{"formula": "PdAuIn4", "sg": "P4/mmm", "case": "(101) surface, 7.4 Å film", "xc": "HISS", "theoretical band gap [eV]": 0.00}
{"formula": "CsHSe", "sg": "No. 160", "case": "neutral native H interstitial (H(i)), relative to the pure elements, supercell of 36 atoms", "xc": "LDA", "remark": "doubtful: it includes the strain energy of another functional's geometry", "ΔE_f [eV]": 1.34}
{"formula": "BGa2N2P", "sg": "No. 44", "xc": "PBEsol", "CBM effective mass [mₑ]": 0.35}
{"formula": "CaNi4Si2", "sg": "P42/mnm", "xc": "PBEsol", "softest optical mode frequency at q = 0 (negative if unstable) [1/cm]": 132.8}